DFT results

With DFT-PBE, we obtain for CNbTa(11$\bar{2}$0) surface (space group #156) (film 6.3 angstroms in thickness) a specific surface energy of 3.30 J/m².

Calculations on HfLi$_2$O$_3$(100) surface (space group #12) (film 4.7 angstroms in thickness) with rVV10 (remark: doubtful: it includes the strain energy of another functional's geometry) yield a specific surface energy of 0.82 J/m².

Calculations on monoclinic AlGaO$_3$(100) surface (film 5.8 angstroms in thickness) with DFT-PBEsol yield a specific surface energy of 0.73 J/m².

Calculations on B2 AlRu(110) surface (film 10.5 angstroms in thickness) with PET-OMat-S (machine-learned potential) yield a specific surface energy of 2.11 J/m².

With DFT-PBEsol, we obtain for marcasite-type NaO$_2$(010) surface (film 11.1 angstroms in thickness) a specific surface energy of 0.36 J/m².

Calculations on MgO$_3$Si(001) surface (space group #12) (film 22.2 angstroms in thickness) with DFT (LDA) (remark: doubtful: it includes the strain energy of another functional's geometry) yield a specific surface energy of 1.87 J/m².

Calculations on NbP$_2$Ta(010) surface (space group #44) (film 6.6 angstroms in thickness) with PET-OMat-S+D3(BJ) (machine-learned potential) yield a specific surface energy of 3.38 J/m².

Calculations on Al$_2$GaLi$_3$O$_6$(10$\bar{1}$0) surface (space group #157) (film 4.6 angstroms in thickness) with PW91 (remark: doubtful: it includes the strain energy of another functional's geometry) yield a specific surface energy of 1.27 J/m².

With DFT-PBE, we obtain for GaIn$_4$P$_5$(11$\bar{2}$0) surface (space group #160) (film 8.2 angstroms in thickness) (remark: doubtful: it includes the strain energy of another functional's geometry) a specific surface energy of 0.56 J/m².

Calculations on rutile-type O$_2$Os(001) surface (film 8.0 angstroms in thickness) with DFT (LDA) (remark: doubtful: it includes the strain energy of another functional's geometry) yield a specific surface energy of 2.57 J/m².

Calculations on Pb$_2$SSe(11$\bar{2}$0) surface (space group #166) (film 4.3 angstroms in thickness) with MACE-MPA-0 (machine-learned potential) yield a specific surface energy of 0.16 J/m².

Calculations on MgO(110) surface (space group #216) (film 9.6 angstroms in thickness) with rigid-ion Morse (force field) yield a specific surface energy of 1.28 J/m². Measurements on MgO (Fm-3m) find a mean surface energy of 1.2 J/m² (approximate).